Calculated properties

[binary-encounter-Bethe (BEB) theory on G0W0 levels//ωB97X-D3(BJ)] gaseous SeO2Cl, name: chlorodioxoselenium (remark: not checked against measurements): total electron-impact ionization cross section at 100 eV = 9.39 Å², total electron-impact ionization cross section at 200 eV = 7.71 Å², total electron-impact ionization cross section at 500 eV = 4.64 Å², total electron-impact ionization cross section at 1000 eV = 2.84 Å²
[r²SCAN molecular dynamics] tungsten(IV) sulfide (WS2), S primary knock-on atom (PKA), 2H polytype, bonded to 3 W, 150-atom cell at 0 K, at r2SCAN+rVV10's lattice, kicked along [-1 0.04 0.96 0.42], 4° from pointing at a bonded neighbour, on a line that passes 0.2 Å from the W atom 2.4 Å ahead, one trajectory after a recoil of 17.2 eV: potential energy over the perfect crystal's (at 445.55 fs) = 11.40 eV, potential energy over the perfect crystal's (at 663.19 fs) = 10.19 eV, potential energy over the perfect crystal's (at 992.3 fs) = 9.09 eV
[RPBE//rev-vdW-DF2] reaction Ir(CH2CHCHCH2)(Cp)* + O* → Ir(CH2CHCHCH2)* + cyclo[CH(O)CHCHCHCH]* on Ir(100) (remark: this method puts whole depositions too far uphill): reaction energy (each species adsorbed separately) = -2.83 eV
[DD-RSH-CAM] tetragonal lead(II) titanate, Mo interstitial (remark: a lower state may be missing; less sure for a partly filled d or f shell; a charge may not be stable; this method missed its lab check): transition level above valence band (+2/+1) = 2.63 eV, transition level below conduction band (+2/+1) = 1.23 eV, transition level above valence band (+1/0) = 2.78 eV, transition level below conduction band (+1/0) = 1.08 eV
[r²SCAN ΔSCF on r²SCAN+rVV10 geometries] dimer-reconstructed Si0.5Ge0.5(100) bearing OH on Si and H on Ge in all dimers, in an alternating left-right pattern along the row, F atom (in C4F6; bonded to C; F-C 1.39 Å; one of 3 alike) of reacted hexafluorobutadiene (inserted into a surface Ge-Si bond), coverage 0.82 per nm² (remark: not checked against measurements; one random arrangement of the alloy; other products may be lower): core-level F 1s binding-energy shift (relative to F bonded to C in gaseous C4F6, a mean over 6 such atoms) = -3.16 eV, initial-state part of the F 1s shift (relative to F bonded to C in gaseous C4F6, a mean over 6 such atoms) = -0.99 eV, final-state (screening) part of the F 1s shift (relative to F bonded to C in gaseous C4F6, a mean over 6 such atoms) = -2.17 eV
[DD-RSH-CAM] aluminium antimonide (AlSb), Pd replacing Al: distance from the Pd atom to its nearest neighbour, Sb (charge +1) = 2.58 Å, displacement of the Pd atom from the lattice site (charge +1) = 0.22 Å, distance from the Pd atom to its nearest neighbour, Sb (charge -1) = 2.57 Å, displacement of the Pd atom from the lattice site (charge -1) = 0.02 Å, distance from the Pd atom to its nearest neighbour, Sb (charge -2) = 2.59 Å, displacement of the Pd atom from the lattice site (charge -2) = 0.02 Å
[r²SCAN molecular dynamics] α-cristobalite SiO2(101) surface carrying 4.9 OCH3 per nm², recoil ejection of O from the surface, kick along the outward normal to the O atom, which has 2 O-Si bonds to the surface and lies 3.31 Å below the highest atom, 1.63 nm² cell at 0 K, one trajectory after a recoil of 12.02 eV: rise of the O (at 75.94 fs) = 3.50 Å, rise of the O (at 96.94 fs) = 4.00 Å, rise of the O (at 119.44 fs) = 4.53 Å, rise of the O (at 140.44 fs) = 5.02 Å
[PBEsol on r²SCAN+rVV10 geometries] polar orthorhombic Hf0.5Zr0.5O2(111) thin film (space group Pca2_1) with rhodium (111) top and bottom electrodes shorted together, 6 cation planes thick, ordered alloy, fcc Rh strained to fit the film, abrupt single-domain model, polarization counted from cubic fluorite, with 1 O removed for each outermost cation at its top interface, polarized toward the top interface (remark: the same calculation in HSE06 missed its lab check): electron barrier (interface that the polarization points away from) = 1.65 eV, electron barrier (interface that the polarization points toward) = 1.17 eV, hole barrier (interface that the polarization points away from) = 2.35 eV, hole barrier (interface that the polarization points toward) = 2.83 eV